Calculated properties

HSE06 ΔSCF on r²SCAN+rVV10 geometries run on bare m-HfO₂(1̄11) surface, Hf atom (in C6H18HfN3; bonded to 3 N, and to 3 O of the surface) of the adsorbed product of the step Hf(NMe2)4 → Hf(NMe2)3* + NMe2*, surface coverage 0.76 nm⁻² (remark: its lab check passed, but had no case like this; its calibration, in a metal, may not carry over; the product may have lower forms; less sure for a transition metal in a compound) finished: BE(Hf 4f7/2) relative to E_vac of the surface prior to adsorption (single-line experimental calibration) = 21.12 eV